With SG4, we obtain for LiSr₂AuO₄ (#123) (remark: without LO-TO splitting) a highest zone-center phonon of 624 cm-1.
Calculations on CuBC₄N₄ (#215) (+2.4% biaxial strain in the (111) plane) with PBEsol yield a volume of 15.7 Å³/atom.